DFT results

With r2SCAN meta-GGA, we obtain for the (110) BiAlTeO6 surface (space group No. 33) a surface energy σ of 0.9 J m-2. With r2SCAN+rVV10, we obtain for the (101) Gd3NSe3 surface (space group No. 62) a surface energy σ of 0.7 J m-2. Calculations on ordered W0.5Mo0.5Te2 (space group No. 6) with evGW0 yield a calculated energy band gap of 1.1 eV. With r2SCAN+rVV10, we obtain for the (010) Ag2CdSiO4 surface (space group No. 7) an ionization potential (IP) of 5.8 eV. With r2SCAN meta-GGA, we obtain for HfSb2O7 (space group C2/c) a formation energy from the elements of -2.1 eV per atom. With r2SCAN meta-GGA, we obtain for the (10-12) LiNiGe surface (space group No. 194) (NM calculation) a vacuum work function of 3.9 eV. With r2SCAN meta-GGA, we obtain for CsBa2ReO6 (space group No. 14) a rigidity modulus of 25 GPa and a Young's modulus E of 68 GPa. With r2SCAN meta-GGA, we obtain for the (111) Mn3ZnB4 surface (space group No. 47) a surface energy σ of 2.0 J m-2. Calculations on NiCuSn2 (space group No. 164) with r2SCAN meta-GGA yield a formation energy from the elements of -0.1 eV per atom. With r2SCAN meta-GGA, we obtain for the (110) Na3CuMgMo3O12 surface (space group No. 206) a surface energy σ of 0.6 J m-2. Calculations on PbS (space group P-6m2) with HSE06 hybrid DFT yield a calculated lowest direct bandgap of 1.00 eV. As measured, PbS (rocksalt, Fm-3m) has a smallest direct gap of 0.41 eV (300 K, direct). With r2SCAN meta-GGA, we obtain for Pb2ZrO6 (space group P42/mnm) a formation energy from the elements of -1.8 eV per atom. Calculations on Mn3Pd2 (space group Pmmm) with r2SCAN+rVV10 yield a highest magnetic moment on any atom of 4.11 Bohr magnetons, a saturation magnetization of 0.00 T, an absolute spin polarisation at the Fermi level of 0.00 % and an energy of the lowest non-ferromagnetic order relative to the ferromagnetic state of -216 meV per magnetic atom. Calculations on Nb4Fe6AlSi (space group P-3m1) with r2SCAN meta-GGA yield a compression modulus of 170 GPa. With r2SCAN with the RPA's correction, we obtain for a neutral N vacancy in c-Zr3N4 (space group I-43d) a formation energy of a neutral N vacancy including the random phase approximation correction of 2.59 eV. Calculations on Sr7HgSc16Se32 (space group No. 1) with HSEsol yield a formation energy from the elements of -2.0 eV per atom. Calculations on Mg2MnN2 (space group No. 12) with HSE06 hybrid DFT yield a calculated energy band gap of 0.7 eV. With r2SCAN meta-GGA, we obtain for Sc6WN8 (space group No. 160) a calculated lowest direct bandgap of 0.77 eV. With r2SCAN meta-GGA, we obtain for BeB12H12 (space group No. 84) a V/N of 8 A^3/atom. With r2SCAN meta-GGA, we obtain for GeSi6N4 (space group No. 4) a formation energy from the elements of -0.7 eV per atom. Calculations on RbScTe2 (space group No. 166) (elements: metals) with r2SCAN+rVV10 yield a ΔE for the lowest-energy site swap of two unlike atoms of 3.79 eV. With r2SCAN+rVV10, we obtain for Rh2Ge3Te3 (space group No. 29) a calculated density of 7.44 g/cc, an energy relative to the most stable decomposition products of 57 meV atom⁻¹ and an E_coh per atom of 4.29 eV per atom. Calculations on Fe8Ga (space group No. 164) with r2SCAN meta-GGA yield a formation energy from the elements of -0.1 eV per atom. With r2SCAN meta-GGA, we obtain for NiPt5 (space group I4/mmm) a calculated density of 19.47 g/cc, an energy relative to the most stable decomposition products of 30 meV atom⁻¹, an E_coh per atom of 5.55 eV per atom and an electronic density of states at the Fermi level N(E_F) of 1.14 per eV per atom. Calculations on HgCdZn2Te4 (space group I-4) with r2SCAN+rVV10 yield a rigidity modulus of 19 GPa and a Young's modulus E of 49 GPa. With r2SCAN meta-GGA, we obtain for Y2Co3GaO8 (space group No. 2) a highest magnetic moment on any atom of 2.63 Bohr magnetons, a saturation magnetization of 0.00 T and an energy of the lowest non-ferromagnetic order relative to the ferromagnetic state of -58 meV per magnetic atom. With r2SCAN+rVV10, we obtain for Ag3BiF6 (space group P21/c) a total magnetic moment per atom of 0.0 μB/atom. With GW (G0W0@r2SCAN), we obtain for half-Heusler NbRuSb (space group F-43m) (start: r²SCAN) a calculated energy band gap of 0.6 eV. With r2SCAN meta-GGA, we obtain for ZrNb5C6 (space group C2/m) a calculated density of 7.55 g/cc, an energy relative to the most stable decomposition products of 9 meV atom⁻¹, an E_coh per atom of 7.66 eV per atom and an electronic density of states at the Fermi level N(E_F) of 0.34 per eV per atom. With r2SCAN meta-GGA, we obtain for Zr3In (space group No. 223) a compression modulus of 101 GPa. With r2SCAN meta-GGA, we obtain for Nb5Si4 (space group No. 62) a total magnetic moment per atom of 0.0 μB/atom. Calculations on Ir2Zn2B (space group No. 71) with BEEF-vdW yield a formation energy from the elements of -0.3 eV per atom.